Calculated properties

According to PBE+D3, MgZn5O6 (space group P3m1, trigonal) ((0001) biaxial strain, ε = +2%) (remark: doubtful: the differences between the cells may be largely numerical noise or rounding) has a hole mass (harmonic mean over directions) of 0.664 m_e.
According to optB88-vdW, cubic strontium hafnate (remark: doubtful) has a hole mass (harmonic mean over directions) of 1.209 m_e.
According to PBE, Ag3Cl2Br (space group P-6m2, hexagonal) (remark: doubtful) has a hole mass (harmonic mean over directions) of 1.038 m_e.
At the LDA level, a sheet of BiCl3 (+1.6% uniaxial strain in its plane, at right angles to a shortest lattice vector) (remark: doubtful) shows a hole mass (harmonic mean over directions) of 2.843 m_e.